* orthorhombic CaGeN<sub>2</sub> (space group Pbca), Na substituting for Ca: the study of a defect (r2SCAN, against HSE06's band edges, with one trapped carrier's self-interaction removed) defect formation energy at mid-gap under the most favorable growth conditions 0.38 eV
* triclinic CuWO<sub>4</sub>, neutral O vacancy, O-rich limit: r2SCAN defect formation energy 3.06 eV
* monoclinic Cu<sub>2</sub>CdGeTe<sub>2</sub>S<sub>2</sub> (space group C2), Mg interstitial: the study of a defect (r2SCAN, against HSE06's band edges) defect formation energy at mid-gap under the most favorable growth conditions 2.74 eV, formation energy of the interstitial with the Fermi level at midgap, referenced to the pure element 0.09 eV
* trigonal K<sub>4</sub>Hf<sub>5</sub>O<sub>12</sub> (space group P-3m1): HSE06 calculated band gap 4.73 eV